Computed values

With GGA-PBEsol, we obtain for VPt3 (P63/mmc) a N(E) within ~0.2 eV of E$_{F}$ of 1.216 states/eV per atom, a largest single-site spin moment (m$_{max}$) of 0.000 μB and a spin polarisation of the electronic states near the Fermi level of 15.38 %. As measured, VPt3 (phase not stated) has an ordered moment of 1 μB (for V, 1.7 K, atomically ordered).
With v2-sregTM, we obtain for a monoclinic Ag$_{3}$Cd$_{2}$BiO$_{6}$(010) slab (C2/m, No. 12) (15.2 Å thick film) a N(E) within ~0.2 eV of E$_{F}$ of 0.189 states/eV per atom.
With HSE, we obtain for tetragonal TaRh$_{2}$Al (P4/mmm, No. 123) a N(E) within ~0.2 eV of E$_{F}$ of 0.408 states/eV per atom and a ⟨v$_{F}$⟩ of 7.234 10⁵ m/s.
With HSE, we obtain for a tetragonal Co$_{2}$Pt(110) slab (I4/mmm, No. 139) (5.6 Å thick film) a N(E) within ~0.2 eV of E$_{F}$ of 0.361 states/eV per atom, a spin polarisation of the electronic states near the Fermi level of -40.30 % and a largest single-site spin moment (m$_{max}$) of 2.214 μB.
Calculations on cubic IrPtSi (F$\bar{4}$3m, No. 216) with r²SCAN+D3(BJ)-ATM yield a N(E) within ~0.2 eV of E$_{F}$ of 0.283 states/eV per atom and a ⟨v$_{F}$⟩ of 10.95 10⁵ m/s.
With r²SCAN+rVV10, we obtain for a tetragonal Sr$_{2}$Pd$_{4}$P$_{3}$(100) slab (I$\bar{4}$m2, No. 119) (6.3 Å thick film) a N(E) within ~0.2 eV of E$_{F}$ of 0.439 states/eV per atom.
With GGA-PBEsol, we obtain for a tetragonal Zr$_{4}$CoGa(110) slab (P4/mcc, No. 124) (9.2 Å thick film) a N(E) within ~0.2 eV of E$_{F}$ of 1.149 states/eV per atom.
Calculations on the (0001) surface of RuCu2Al6 (P-3m1) (10.2 Å film) with optB88-vdW yield a N(E) within ~0.2 eV of E$_{F}$ of 0.468 states/eV per atom.
Calculations on a tetragonal Ti$_{3}$NbRu$_{4}$(110) slab (P4/mmm, No. 123) (8.7 Å thick film) with GGA-PBEsol yield a N(E) within ~0.2 eV of E$_{F}$ of 0.714 states/eV per atom.
With HSE, we obtain for an orthorhombic Sr$_{3}$In$_{2}$Sn$_{2}$(100) slab (Immm, No. 71) (11.4 Å thick film) a N(E) within ~0.2 eV of E$_{F}$ of 0.638 states/eV per atom.
Calculations on a rhombohedral BaPb$_{3}$(0001) slab (R$\bar{3}$m, No. 166) (5.7 Å thick film) with DFT-LDA yield a N(E) within ~0.2 eV of E$_{F}$ of 0.519 states/eV per atom.
Calculations on Ti2GaN (R3m) with GGA-PBEsol yield a N(E) within ~0.2 eV of E$_{F}$ of 0.459 states/eV per atom and a ⟨v$_{F}$⟩ of 3.366 10⁵ m/s.
Calculations on hexagonal NbAuAl (P$\bar{6}$m2, No. 187) with r²SCAN yield a N(E) within ~0.2 eV of E$_{F}$ of 0.597 states/eV per atom and a ⟨v$_{F}$⟩ of 2.888 10⁵ m/s.
With r²SCAN+rVV10, we obtain for a tetragonal SrMg$_{2}$Sn$_{2}$(100) slab (P4/nmm, No. 129) (9.5 Å thick film) a N(E) within ~0.2 eV of E$_{F}$ of 0.218 states/eV per atom.
With r²SCAN, we obtain for a (10$\bar{1}$0) thin film of Zr$_{2}$CoGa$_{3}$ (ca. 9 Å thick, in the ordered crystal's own setting) a N(E) within ~0.2 eV of E$_{F}$ of 0.840 states/eV per atom.
Calculations on a tetragonal BaAu$_{2}$AgGa(100) slab (I$\bar{4}$m2, No. 119) (4.4 Å thick film) with HSE yield a N(E) within ~0.2 eV of E$_{F}$ of 0.323 states/eV per atom.